Computed values

Compound & Symmetry & Theory & Result \\
\hline
famatinite (Cu3SbS4) & - & PBEsol with spin–orbit coupling & temperature coefficient of resistivity at 300 K 0.37 % per K; electrical resistivity at 77 K 13 micro-ohm cm; current-weighted average electron MFP ⟨ℓ⟩ at 300 K 6.7 nm; transport relaxation time τtr (Drude model, 300 K) 18 fs; κel at 300 K from the Wiedemann–Franz relation 9.0 W m-1 K-1; free-carrier plasma frequency 1.8 eV \\
tetragonal La-Ni-Ga compound La2NiGa10 & I4/mmm, #139 & r2SCAN & temperature coefficient of resistivity at 300 K 0.35 % per K; electrical resistivity at 77 K 5.4 micro-ohm cm; 8 nm wire resistivity at 300 K along the best of three axes 49 micro-ohm cm; current-weighted average electron MFP ⟨ℓ⟩ at 300 K 12 nm; transport relaxation time τtr (Drude model, 300 K) 15 fs; κel at 300 K from the Wiedemann–Franz relation 25 W m-1 K-1 \\
Heusler ScPd2In & Fm-3m, #225 & r2SCAN & temperature coefficient of resistivity at 300 K 0.34 % per K; electrical resistivity at 77 K 3.6 micro-ohm cm; 8 nm wire resistivity at 300 K along the best of three axes 26 micro-ohm cm; current-weighted average electron MFP ⟨ℓ⟩ at 300 K 6.6 nm; transport relaxation time τtr (Drude model, 300 K) 8.4 fs; κel at 300 K from the Wiedemann–Franz relation 44 W m-1 K-1 \\
L10 PtZn & P4/mmm & r2SCAN & temperature coefficient of resistivity at 300 K 0.35 % per K; electrical resistivity at 77 K 0.60 micro-ohm cm; 8 nm wire resistivity at 300 K along the best of three axes 12 micro-ohm cm; current-weighted average electron MFP ⟨ℓ⟩ at 300 K 37 nm; transport relaxation time τtr (Drude model, 300 K) 27 fs; κel at 300 K from the Wiedemann–Franz relation 230 W m-1 K-1 \\
ZrNi4Zn & F-43m & r2SCAN & temperature coefficient of resistivity at 300 K 0.36 % per K; electrical resistivity at 77 K 5.2 micro-ohm cm; 8 nm wire resistivity at 300 K along the best of three axes 49 micro-ohm cm; current-weighted average electron MFP ⟨ℓ⟩ at 300 K 5.4 nm; transport relaxation time τtr (Drude model, 300 K) 17 fs; κel at 300 K from the Wiedemann–Franz relation 22 W m-1 K-1 \\
rhombohedral MgB (magnesium boride) & R-3m, #166 & r2SCAN & temperature coefficient of resistivity at 300 K 0.56 % per K; electrical resistivity at 77 K 0.26 micro-ohm cm; 8 nm wire resistivity at 300 K along the best of three axes 19 micro-ohm cm; current-weighted average electron MFP ⟨ℓ⟩ at 300 K 29 nm; transport relaxation time τtr (Drude model, 300 K) 25 fs; κel at 300 K from the Wiedemann–Franz relation 130 W m-1 K-1 \\
tetragonal Ti-Pd-Pt-Au compound TiPdPtAu & I-4m2, #119 & PBEsol with spin–orbit coupling & temperature coefficient of resistivity at 300 K 0.37 % per K; electrical resistivity at 77 K 1.6 micro-ohm cm; 8 nm wire resistivity at 300 K along the best of three axes 18 micro-ohm cm; current-weighted average electron MFP ⟨ℓ⟩ at 300 K 14 nm; transport relaxation time τtr (Drude model, 300 K) 26 fs; κel at 300 K from the Wiedemann–Franz relation 66 W m-1 K-1 \\
rhombohedral Tb2PtAl6Si4 (terbium platinum aluminum silicide) & R-3m, #166 & r2SCAN & temperature coefficient of resistivity at 300 K 0.39 % per K; electrical resistivity at 77 K 1.9 micro-ohm cm; 8 nm wire resistivity at 300 K along the best of three axes 26 micro-ohm cm; current-weighted average electron MFP ⟨ℓ⟩ at 300 K 16 nm; transport relaxation time τtr (Drude model, 300 K) 19 fs; κel at 300 K from the Wiedemann–Franz relation 46 W m-1 K-1 \\
tetragonal Ta-Ga-Al compound TaGa2Al & I-4m2, #119 & PBEsol with spin–orbit coupling & temperature coefficient of resistivity at 300 K 0.38 % per K; electrical resistivity at 77 K 4.1 micro-ohm cm; 8 nm wire resistivity at 300 K along the best of three axes 100 micro-ohm cm; current-weighted average electron MFP ⟨ℓ⟩ at 300 K 28 nm; transport relaxation time τtr (Drude model, 300 K) 43 fs; κel at 300 K from the Wiedemann–Franz relation 23 W m-1 K-1 \\
orthorhombic Sc4SeS3 & Cmmm, #65 & r2SCAN & temperature coefficient of resistivity at 300 K 0.37 % per K; electrical resistivity at 77 K 6.3 micro-ohm cm; 8 nm wire resistivity at 300 K along the best of three axes 46 micro-ohm cm; current-weighted average electron MFP ⟨ℓ⟩ at 300 K 3.8 nm; transport relaxation time τtr (Drude model, 300 K) 7.0 fs; κel at 300 K from the Wiedemann–Franz relation 17 W m-1 K-1 \\
trigonal YGaI (yttrium gallium iodide) & P-3m1, #164 & PBEsol with spin–orbit coupling & temperature coefficient of resistivity at 300 K 0.36 % per K; electrical resistivity at 77 K 12 micro-ohm cm; 8 nm wire resistivity at 300 K along the best of three axes 86 micro-ohm cm; current-weighted average electron MFP ⟨ℓ⟩ at 300 K 8.6 nm; transport relaxation time τtr (Drude model, 300 K) 24 fs; κel at 300 K from the Wiedemann–Franz relation 10 W m-1 K-1 \\
hexagonal YNi4B (yttrium nickel boride) & P6/mmm, #191 & r2SCAN & temperature coefficient of resistivity at 300 K 0.38 % per K; electrical resistivity at 77 K 2.6 micro-ohm cm; 8 nm wire resistivity at 300 K along the best of three axes 15 micro-ohm cm; current-weighted average electron MFP ⟨ℓ⟩ at 300 K 9.5 nm; transport relaxation time τtr (Drude model, 300 K) 20 fs; κel at 300 K from the Wiedemann–Franz relation 40 W m-1 K-1 \\
tetragonal ErRh2Si2 (erbium rhodium silicide) & I4/mmm, #139 & r2SCAN & temperature coefficient of resistivity at 300 K 0.39 % per K; electrical resistivity at 77 K 2.4 micro-ohm cm; 8 nm wire resistivity at 300 K along the best of three axes 23 micro-ohm cm; current-weighted average electron MFP ⟨ℓ⟩ at 300 K 9.6 nm; transport relaxation time τtr (Drude model, 300 K) 14 fs; κel at 300 K from the Wiedemann–Franz relation 40 W m-1 K-1 \\
YMgAlGe2 & P3m1 & r2SCAN & temperature coefficient of resistivity at 300 K 0.37 % per K; electrical resistivity at 77 K 8.6 micro-ohm cm; 8 nm wire resistivity at 300 K along the best of three axes 120 micro-ohm cm; current-weighted average electron MFP ⟨ℓ⟩ at 300 K 17 nm; transport relaxation time τtr (Drude model, 300 K) 27 fs; κel at 300 K from the Wiedemann–Franz relation 12 W m-1 K-1 \\
tetragonal Nb3Te2 (niobium telluride) & I4/mmm, #139 & r2SCAN & temperature coefficient of resistivity at 300 K 0.36 % per K; electrical resistivity at 77 K 5.9 micro-ohm cm; 8 nm wire resistivity at 300 K along the best of three axes 35 micro-ohm cm; current-weighted average electron MFP ⟨ℓ⟩ at 300 K 5.5 nm; transport relaxation time τtr (Drude model, 300 K) 8.1 fs; κel at 300 K from the Wiedemann–Franz relation 20 W m-1 K-1 \\
tetragonal PrRu2Ge2 (praseodymium ruthenium germanide) & I4/mmm, #139 & r2SCAN & temperature coefficient of resistivity at 300 K 0.36 % per K; electrical resistivity at 77 K 2.7 micro-ohm cm; 8 nm wire resistivity at 300 K along the best of three axes 20 micro-ohm cm; current-weighted average electron MFP ⟨ℓ⟩ at 300 K 9.5 nm; transport relaxation time τtr (Drude model, 300 K) 15 fs; κel at 300 K from the Wiedemann–Franz relation 44 W m-1 K-1 \\
orthorhombic Ho2AlSi2 (holmium aluminum silicide) & Immm, #71 & r2SCAN & temperature coefficient of resistivity at 300 K 0.39 % per K; electrical resistivity at 77 K 3.0 micro-ohm cm; 8 nm wire resistivity at 300 K along the best of three axes 27 micro-ohm cm; current-weighted average electron MFP ⟨ℓ⟩ at 300 K 7.9 nm; transport relaxation time τtr (Drude model, 300 K) 12 fs; κel at 300 K from the Wiedemann–Franz relation 30 W m-1 K-1 \\
tetragonal Zr-Ta-Al compound ZrTa2Al4 & I4/mmm, #139 & r2SCAN & temperature coefficient of resistivity at 300 K 0.37 % per K; electrical resistivity at 77 K 5.5 micro-ohm cm; current-weighted average electron MFP ⟨ℓ⟩ at 300 K 15 nm; transport relaxation time τtr (Drude model, 300 K) 27 fs; κel at 300 K from the Wiedemann–Franz relation 20 W m-1 K-1; free-carrier plasma frequency 2.2 eV \\
tetragonal SrRh4As2 (strontium rhodium arsenide) & P4_2/mnm, #136 & r2SCAN & temperature coefficient of resistivity at 300 K 0.36 % per K; electrical resistivity at 77 K 4.1 micro-ohm cm; 8 nm wire resistivity at 300 K along the best of three axes 19 micro-ohm cm; current-weighted average electron MFP ⟨ℓ⟩ at 300 K 6.0 nm; transport relaxation time τtr (Drude model, 300 K) 13 fs; κel at 300 K from the Wiedemann–Franz relation 29 W m-1 K-1 \\
tetragonal Co-In compound CoIn3 & P4_2/mnm, #136 & r2SCAN & temperature coefficient of resistivity at 300 K 0.35 % per K; electrical resistivity at 77 K 8.5 micro-ohm cm; 8 nm wire resistivity at 300 K along the best of three axes 88 micro-ohm cm; current-weighted average electron MFP ⟨ℓ⟩ at 300 K 11 nm; transport relaxation time τtr (Drude model, 300 K) 22 fs; κel at 300 K from the Wiedemann–Franz relation 17 W m-1 K-1 \\
tetragonal Zr-In compound ZrIn3 & I4/mmm, #139 & r2SCAN & temperature coefficient of resistivity at 300 K 0.35 % per K; electrical resistivity at 77 K 2.6 micro-ohm cm; 8 nm wire resistivity at 300 K along the best of three axes 35 micro-ohm cm; current-weighted average electron MFP ⟨ℓ⟩ at 300 K 14 nm; transport relaxation time τtr (Drude model, 300 K) 17 fs; κel at 300 K from the Wiedemann–Franz relation 52 W m-1 K-1 \\
LaPtAgAl2 & P4/nmm & PBEsol with spin–orbit coupling & temperature coefficient of resistivity at 300 K 0.35 % per K; electrical resistivity at 77 K 7.8 micro-ohm cm; 8 nm wire resistivity at 300 K along the best of three axes 41 micro-ohm cm; current-weighted average electron MFP ⟨ℓ⟩ at 300 K 3.8 nm; transport relaxation time τtr (Drude model, 300 K) 7.6 fs; κel at 300 K from the Wiedemann–Franz relation 18 W m-1 K-1 \\
half-Heusler NiZnSb & - & r2SCAN & temperature coefficient of resistivity at 300 K 0.36 % per K; electrical resistivity at 77 K 1.3 micro-ohm cm; 8 nm wire resistivity at 300 K along the best of three axes 18 micro-ohm cm; current-weighted average electron MFP ⟨ℓ⟩ at 300 K 13 nm; transport relaxation time τtr (Drude model, 300 K) 14 fs; κel at 300 K from the Wiedemann–Franz relation 95 W m-1 K-1 \\
tetragonal Hf-Ni-Au compound HfNiAu & I4mm, #107 & r2SCAN & temperature coefficient of resistivity at 300 K 0.35 % per K; electrical resistivity at 77 K 2.5 micro-ohm cm; 8 nm wire resistivity at 300 K along the best of three axes 24 micro-ohm cm; current-weighted average electron MFP ⟨ℓ⟩ at 300 K 12 nm; transport relaxation time τtr (Drude model, 300 K) 18 fs; κel at 300 K from the Wiedemann–Franz relation 53 W m-1 K-1 \\
TiNbCu4 & Immm & r2SCAN & temperature coefficient of resistivity at 300 K 0.37 % per K; electrical resistivity at 77 K 2.6 micro-ohm cm; 8 nm wire resistivity at 300 K along the best of three axes 17 micro-ohm cm; current-weighted average electron MFP ⟨ℓ⟩ at 300 K 6.9 nm; transport relaxation time τtr (Drude model, 300 K) 12 fs; κel at 300 K from the Wiedemann–Franz relation 35 W m-1 K-1 \\
rhombohedral Sc2SiTe & R-3m, #166 & r2SCAN & temperature coefficient of resistivity at 300 K 0.40 % per K; electrical resistivity at 77 K 2.4 micro-ohm cm; 8 nm wire resistivity at 300 K along the best of three axes 81 micro-ohm cm; current-weighted average electron MFP ⟨ℓ⟩ at 300 K 24 nm; transport relaxation time τtr (Drude model, 300 K) 40 fs; κel at 300 K from the Wiedemann–Franz relation 34 W m-1 K-1 \\
TiNi2Cu & Pmmn & r2SCAN & temperature coefficient of resistivity at 300 K 0.38 % per K; electrical resistivity at 77 K 1.7 micro-ohm cm; 8 nm wire resistivity at 300 K along the best of three axes 22 micro-ohm cm; current-weighted average electron MFP ⟨ℓ⟩ at 300 K 9.2 nm; transport relaxation time τtr (Drude model, 300 K) 19 fs; κel at 300 K from the Wiedemann–Franz relation 52 W m-1 K-1 \\
ScSi3 & Cmcm & r2SCAN & temperature coefficient of resistivity at 300 K 0.39 % per K; electrical resistivity at 77 K 1.9 micro-ohm cm; 8 nm wire resistivity at 300 K along the best of three axes 29 micro-ohm cm; current-weighted average electron MFP ⟨ℓ⟩ at 300 K 7.3 nm; transport relaxation time τtr (Drude model, 300 K) 8.6 fs; κel at 300 K from the Wiedemann–Franz relation 38 W m-1 K-1 \\
hexagonal Tm-Pt-In compound TmPtIn & P-62m, #189 & r2SCAN & temperature coefficient of resistivity at 300 K 0.34 % per K; electrical resistivity at 77 K 8.1 micro-ohm cm; 8 nm wire resistivity at 300 K along the best of three axes 27 micro-ohm cm; current-weighted average electron MFP ⟨ℓ⟩ at 300 K 5.0 nm; transport relaxation time τtr (Drude model, 300 K) 7.6 fs; κel at 300 K from the Wiedemann–Franz relation 19 W m-1 K-1 \\
monoclinic Ho5S7 (holmium sulfide) & C2/m, #12 & r2SCAN & temperature coefficient of resistivity at 300 K 0.36 % per K; electrical resistivity at 77 K 12 micro-ohm cm; 8 nm wire resistivity at 300 K along the best of three axes 57 micro-ohm cm; current-weighted average electron MFP ⟨ℓ⟩ at 300 K 8.5 nm; transport relaxation time τtr (Drude model, 300 K) 13 fs; κel at 300 K from the Wiedemann–Franz relation 9.9 W m-1 K-1 \\
cubic Laves phase LaIr2 & - & r2SCAN & temperature coefficient of resistivity at 300 K 0.34 % per K; electrical resistivity at 77 K 11 micro-ohm cm; 8 nm wire resistivity at 300 K along the best of three axes 99 micro-ohm cm; current-weighted average electron MFP ⟨ℓ⟩ at 300 K 6.4 nm; transport relaxation time τtr (Drude model, 300 K) 14 fs; κel at 300 K from the Wiedemann–Franz relation 14 W m-1 K-1 \\
YSc4O & Cmcm & r2SCAN & temperature coefficient of resistivity at 300 K 0.36 % per K; electrical resistivity at 77 K 18 micro-ohm cm; 8 nm wire resistivity at 300 K along the best of three axes 87 micro-ohm cm; current-weighted average electron MFP ⟨ℓ⟩ at 300 K 2.2 nm; transport relaxation time τtr (Drude model, 300 K) 8.5 fs; κel at 300 K from the Wiedemann–Franz relation 6.5 W m-1 K-1 \\